First-principles data

Yb2Si in Fm-3m by r²SCAN → density 7.41 g/cm³, cohesive energy 3.47 eV/atom
Y4InN5 in R-3m by r²SCAN → density 6.31 g/cm³, energy above competing phases 33 meV/atom, cohesive energy 5.84 eV/atom